Simulation summary

* trigonal Ru$_{12}$CrGe$_{10}$As (P3, No. 143): r²SCAN atomic volume 14.3 Å³ per atom